Simulation summary

| Formula | Symmetry | Functional | Energy relative to the composition-weighted average of InGaP2 and InGaAs2 in their Pmc21 forms [meV/atom] |
|---|---|---|---|
| ordered In0.5Ga0.5As0.75P0.25 | Pm | DFT-PBE | 1.070 |